We ran MACE-MPA-0 (machine-learned potential) on VPdGa (space group P-62m) and found that its volume per atom is 14.4 Å^3/atom.